formula	symmetry	case	functional	remark	result
clean Co(0001)	-	etch step CH3Cl(g) → CH3 (on 3 Co) + Cl (on 3 Co) (CH3Cl breaking its C-Cl bond), surface area of 0.84 nm² per cell	r2SCAN+rVV10	-	zero-point energy correction to the pre-reaction adsorption energy 0.03 eV; zero-point energy correction to the reaction energy, from separated reactants to product -0.07 eV
gas-phase insertion Mo((CH3)3CN)2Cl2 + SiF2 → Mo((CH3)3CN)2(SiClF2)Cl	-	-	ωB97X-D3(BJ)	-	Mo–Cl distance in the product (broken bond) 3.73 angstrom; Mayer bond order between the formerly bonded Mo and Cl atoms in the product 0.06; product Mo-Si bond length (bond formed by the reaction) 2.47 angstrom; MBO of the newly formed Mo–Si bond in the product 0.91; product Si-Cl bond length (bond formed by the reaction) 2.05 angstrom; MBO of the newly formed Si–Cl bond in the product 1.16
clean Ge(001)-(2×1) surface	-	reaction In (second layer) + Ge (top layer) → In (top layer) + Ge (second layer) (direct exchange between the top two layers; the two bonded atoms swap places directly, with no adatom or vacancy to help), A = 2.56 nm² per surface cell	r2SCAN+rVV10	not checked against measurements; the reference surface relaxed to a lower form	reaction energy -0.48 eV; reaction energy to the product at the most stable site found -0.58 eV
H-terminated Ge(111) (one H per top Ge atom) with 4.8 H per nm² additionally adsorbed	-	reaction 1/2 H2(g) → H(surface), surface area of 1.25 nm² per cell	HSE06//r2SCAN+rVV10	r2SCAN+rVV10 missed its lab check on metals; a rebuilt layer, which a real surface needn't reach	mean energy of reaction for building up this coverage from zero 0.22 eV; mean reaction energy between 3.2 nm⁻² and this coverage 0.14 eV
the reaction Al(C2H5)3* → Al(C2H5)2* + C2H5* on Al/Co-terminated CoAl(110) precovered with 4.4 C2H5 per nm²	-	0.91 nm² cell	harmonic transition-state theory on RPBE//rev-vdW-DF2	the layer rearranges into a higher form than its reference, and a lower one may exist; getting through the layer probably has a higher barrier; may be too fast, as any rise to the separated fragments isn't counted	log10 γ (reaction probability per gas-phase collision with the surface, no blocking by the layer, 300 °C) -29.0
4H-SiC	P6₃mc, No. 186	aluminum–silicon complex (Al_Si–Si_C), most stable geometry for each charge state	HSE06	not checked against measurements	ΔE^f (q = 0, hydrostatic, ΔV/V_0 = -1.5%) 373 meV; ΔE^f (q = 0, hydrostatic, ΔV/V_0 = +1.5%) -366 meV; E_form(ε_biax = -2%) − E_form(ε_biax = 0), (001) plane, q = 0 1175 meV; E_form(ε_biax = +2%) − E_form(ε_biax = 0), (001) plane, q = 0 -1112 meV; change in defect formation energy at -1% strain under uniaxial stress along [100], charge state 0 226 meV; change in defect formation energy at +1% strain under uniaxial stress along [100], charge state 0 -226 meV
α-quartz GeO₂	P3₁21, No. 152	vacancy–hydrogen complex (V_O–Hᵢ), charge -1, C2 symmetry, local vibrational mode: the highest of 4, mainly a stretch of O-H	r2SCAN	the structure may be metastable in r2SCAN	deuterium isotopic shift Δν in the harmonic approximation (D substituted for the defect H) -1004.3 cm⁻¹; harmonic frequency ratio r = ω(H)/ω(D) for deuterium substitution of the defect's hydrogen 1.375; ¹⁶O → ¹⁸O isotope shift of the harmonic frequency for an O atom 0.97 Å from the defect H atom -11.6 cm⁻¹
bilayer of BiTeI (Te-Bi-I from the bottom) in AbC CaB stacking	-	sites labeled bottom to top, uppercase for anions and lowercase for cations	r2SCAN+rVV10	not checked against measurements	E − E(AbC AbC) 89.45 meV per unit cell; spacing of the atomic planes bounding the van der Waals gap 4.072 angstrom; potential step (top vacuum minus bottom vacuum) -740.6 mV
HfO₂ in the orthorhombic Pbcn structure with 6.25% Sc on the cation sublattice and 1.56% charge-compensating vacancies on the O sublattice	-	polar-phase (001) in-plane lattice, ε_∥ = -1%, this phase in its lowest-energy epitaxial orientation, single quasirandom Hf₃₀Sc₂O₆₃ supercell	r2SCAN+rVV10	not checked against measurements	total energy relative to the ferroelectric orthorhombic (Pca2_1) film 74.7 meV per formula unit
CH₃CHCH₃* dissociating to CH₃CHCH₂* + H* on Al/Cu-terminated θ-CuAl₂(101)	-	-	harmonic transition-state theory on r2SCAN+rVV10//rev-vdW-DF2	the same calculation in rev-vdW-DF2 missed its lab check on barriers	log10 of the forward rate constant in s⁻¹ at 200 °C -1.6; log10 of the forward rate constant in s⁻¹ at 300 °C 1.0; log10 of the forward rate constant in s⁻¹ at 400 °C 2.8; log10 of the site-normalized backward rate constant in s⁻¹ at unit coverages, 300 °C 6.3
gallium zinc oxide (amorphous, 5 Ga per 1 Zn)	-	Ga atom (neighbours O at 1.83, 1.84, 1.85 and 1.88 Å; nearest metal Ga at 2.96 Å; 2.44 Å from the defect) at interstitial H (charge +1; as a hydroxyl; nearest metals Ga at 2.4 Å, Ga at 2.4 Å, Ga at 2.8 Å, Zn at 2.9 Å and Ga at 3.0 Å)	r2SCAN	not checked against measurements; a learned potential made the glass; without the cell's charged background, about 0.2 eV higher per unit of positive charge; with the core hole its sign may differ	initial-state Ga 1s core-level binding energy shift relative to the Ga average in the defect-free film 0.46 eV; defect-induced initial-state shift in the Ga 1s binding energy of the same atom 0.76 eV
reaction Ti(N(CH3)2)2Cl2* → Ti(N(CH3)2)Cl2* + N(CH3)2* on Si-terminated C54-TiSi2(111) precovered with 5.1 I per nm²	-	in-plane cell area 1.36 nm²	r2SCAN+rVV10//rev-vdW-DF2	the same calculation in rev-vdW-DF2 missed its lab check on clean surfaces' barriers; the surface itself rearranges; any barrier to entering the layer is left out; only an estimate, as no saddle converged	saddle-point energy with respect to the gaseous reactant 0.19 eV